crystal, space group, theory, remark, net spin moment [μB per atom], experiment
LuBO3, Cmc21, r2SCANh, -, 0.00, -
BaMo2O11Se2, "Cmc21, no. 36", r2SCAN, -, 0.00, -
O7Pb3Rb2, "P31m, no. 157", r2SCAN+rVV10, -, 0.00, -
Pb3Sb4O13, R3m, r2SCAN, -, 0.00, -
H2HfLu2O4, "Imm2, no. 44", r2SCAN, -, 0.00, -
PtS2Tl2, "Pbam, no. 55", r2SCAN, -, 0.00, -
CaFeMo2O8, "Immm, no. 71", r2SCAN+U, the magnetic order is undecided, 0.33, -
BiO5Pb3Tl, "P4/nmm, no. 129", r2SCAN+rVV10, -, 0.00, -
HgI4Tl2, "P21/c, no. 14", r2SCAN+rVV10, -, 0.00, -
CrS2Tl, "P-3m1, no. 164", r2SCAN+rVV10, -, 0.00, "CrS2Tl (phase not stated): saturation moment per atom = 0.497 μB (powder, 3 K)"
Ba2KO6Os, "P21/c, no. 14", r2SCAN, the magnetic order is undecided, 0.10, -
CsF5Ti, "C2/m, no. 12", r2SCAN, -, 0.00, -